Within GGA-PBEsol, BaAg3In [I4mm] is found to have a formation energy from the elements of -0.20 eV atom⁻¹. Within GGA-PBEsol, SrPdAgSi2 [I-4m2] is found to have a formation energy from the elements of -0.55 eV atom⁻¹.